compound	symmetry	case	theory	remark	result
monoclinic ordered BaCaZn0.5Cd0.5	Pm, no. 6	-	r2SCAN	-	volume 41.0 Å³/atom
tetragonal Ba2TiNbO6	P4/mmm, no. 123	Ti_i^{0}, 30-atom cell, μ_i = μ_i(pure element)	PBEsol	doubtful: two programs disagree under PBEsol	formation energy 4.64 eV
hexagonal RhAl3	P63/mmc, no. 194	Si_Al (3-fold site), 1-in-24 replacement	AM05	-	density of states within about 0.4 eV of the Fermi level 0.262 states/eV per atom
monoclinic ZrNbVGe6	P2, no. 3	-	r2SCAN+SOC	-	density of states within about 0.4 eV of the Fermi level 0.332 states/eV per atom; energy of mixing from Zr2VGe6 and Nb2VGe6 in the C222 structure -3.842 meV/atom
Ti2Sn3S6Se4	C2/m	sheet, 1 layer	LDA	-	density of states within about 0.2 eV of the Fermi level 0.163 states/eV per atom
triclinic ordered SrPb2O2Br0.5Cl1.5	P1, no. 1	-	r2SCAN+rVV10	-	hole mass (harmonic mean over directions) 2.675 m_e; energy of mixing from SrPb2O2Cl2 and SrPb2O2Br2 in the C2/m structure 0.832 meV/atom
1T-TiSe2	P-3m1	-	r2SCAN	-	density of states within about 0.4 eV of the Fermi level 0.296 states/eV per atom
orthorhombic distrontium cuprate	Immm, no. 71	Al_Cu, 1-in-5 replacement	r2SCAN+SOC	doubtful: the average over energy may be far from the value at the Fermi level itself, and can even change the other way	density of states within about 0.4 eV of the Fermi level 0.136 states/eV per atom
monoclinic NaO2Cl(001) surface	C2/c, no. 15	thickness t = 11.4 Å	HSE06	-	electron affinity 1.47 eV
tetragonal BaPdP	I41md, no. 109	-	MACE-MPA-0 (machine-learned potential)	-	elastic constant C44 26.30 GPa; Poisson's ratio (Hill average) 0.313; longitudinal speed of sound in a polycrystal 3.995 km/s; transverse speed of sound in a polycrystal 2.084 km/s; elastic Debye temperature 238.9 K
cubic Fr2LaAgBr6	Fm-3m, no. 225	v_Br^{0}, 40 atoms per supercell	r2SCAN+D3(BJ)	-	net spin moment of the cell 1 μB; largest spin moment on one atom 0.324 μB
orthorhombic Sc3RuGa2Al2Zn	Amm2, no. 38	-	r2SCAN	-	volume 17.5 Å³/atom